r²SCAN+rVV10 run on cubic ZnSe (110)/hexagonal GaN (11-20) interface finished: work of separation = 0.700 J/m², shortest distance across = 2.03 Å, interface dipole = 0.0102 eV
r²SCAN+rVV10 run on P63/mmc Ta3AlC2(0001) on P-4m2 InGaAs2(100) [zincblende (110)] (remark: this method failed a lab check: work of separation) finished: work of separation = 2.82 J/m²
r²SCAN+rVV10 run on rhombohedral KLuS₂ (10-14)/orthorhombic CsPbBr₃ (010) interface finished: work of separation = 0.611 J/m², shortest distance across = 2.77 Å, interface dipole = -0.950 eV
r²SCAN+rVV10 run on rhombohedral NiTiO₃ (0001)/trigonal SrMg₂As₂ (0001) interface finished: work of separation = 1.60 J/m², shortest distance across = 1.99 Å, interface dipole = -0.311 eV
r²SCAN+rVV10 run on cubic LaMg₂ (110)/tetragonal PbTiO₃ (210) interface (remark: this method failed a lab check: work of separation) finished: work of separation = 2.80 J/m²
r²SCAN+rVV10 run on body-centered tetragonal In (101)/fcc Al (111) interface, lattice match 3 finished: work of separation = 1.23 J/m², shortest distance across = 2.81 Å, contact potential = -0.199 eV
r²SCAN+rVV10 run on hexagonal WN (0001)/orthorhombic BaCO₃ (100) interface (remark: this method failed a lab check: work of separation) finished: work of separation = 1.49 J/m²
r²SCAN+rVV10 run on Fddd Sc2Se3(001) on Fm-3m NaI(100), fit 2 finished: work of separation = 0.341 J/m², shortest distance across = 2.86 Å, interface dipole = 0.992 eV
r²SCAN+rVV10 run on cubic LaSe (100)/cubic Pd₁₆S₇ (110) interface finished: work of separation = 2.48 J/m², shortest distance across = 2.48 Å, contact potential = -2.63 eV
r²SCAN+rVV10 run on hexagonal ZrNi₃ (10-11)/cubic BAs (110) interface (remark: this method failed a lab check: work of separation) finished: work of separation = 3.57 J/m²
r²SCAN+rVV10 run on hexagonal Ho (0001)/hexagonal Dy (0001) interface finished: work of separation = 2.60 J/m², shortest distance across = 3.48 Å, contact potential = -0.00950 eV
r²SCAN+rVV10 run on Fm-3m Ir(110) on Pbam Ru5Si3(010) finished: work of separation = 6.04 J/m², shortest distance across = 2.50 Å, contact potential = 0.587 eV
r²SCAN+rVV10 run on tetragonal ZrSiS (001)/cubic Nb₃Ge (100) interface finished: work of separation = 2.06 J/m², shortest distance across = 2.62 Å, contact potential = 0.825 eV
r²SCAN+rVV10 run on hexagonal NiSb (10-11)/rhombohedral RbNdO₂ (10-14) interface (remark: this method failed a lab check: work of separation) finished: work of separation = 1.16 J/m²
r²SCAN+rVV10 run on P6222 NbSi2(0001) on P63/mmc AuSn(10-11) finished: work of separation = 2.34 J/m², shortest distance across = 2.38 Å, contact potential = -0.510 eV
r²SCAN+rVV10 run on P-6m2 TaN(11-20) on R-3 Pd20Te7(10-11) finished: work of separation = 3.54 J/m², shortest distance across = 2.08 Å, contact potential = -0.365 eV